DFT results

## CsZr₂(AsO₄)₃ in R3̄c, no. 167, at 300 K
DFT (r2SCAN) results
lattice thermal conductivity (c): 1.8 W/(m K)

## MgAu₂F₈ in C2/m, no. 12
r²SCAN+rVV10 results
quadrupole coupling size (Au): 400 MHz
highest NQR line (Au): 200 MHz

## TlMn₄O₈ in C2/m, no. 12
DFT (r2SCAN) results
Curie Weiss temperature: 7.2 K

## two-layer pseudowollastonite (CaSiO₃), Cl(O) defect, site 8f at 0.23 0.4 0.39
r²SCAN with HSE06 band edges results
zero phonon line (hole capture at charge -1): 4.18 eV
relaxation energy (hole capture at charge -1): 1.95 eV
mean phonon energy (hole capture at charge -1): 62 meV
classical barrier to nonradiative capture (hole capture at charge -1): 0.64 eV
emission peak if radiative (hole capture at charge -1): 2.23 eV
emission width at 300 K (hole capture at charge -1): 0.89 eV

## MnNi5Ge in P4/mmm
r²SCAN + spin-orbit coupling results
orbital moments (spins along c, Mn): 0.016 μB
orbital moments (spins along a, Mn): 0.016 μB

## amorphous Sc0.7Nb0.3O1.8 on Si
r²SCAN with hybrid band edges results
remark: a learned potential made the glass; this method failed its lab check
electron barrier: 0.415 eV

## BiMnSe₂ in R3̄m, no. 166
r²SCAN + spin-orbit coupling results
orbital moments (spins along c, Bi): -0.011 μB
orbital moments (spins along c, Se): 0.013 μB
orbital moments (spins along a, Bi): 0.010 μB
orbital moments (spins along a, Se): 0.016 μB

## C34H38N4O2 in P-1
r²SCAN+rVV10 shifted to the HSE06 gap results
refractive index at 589 nm: 1.17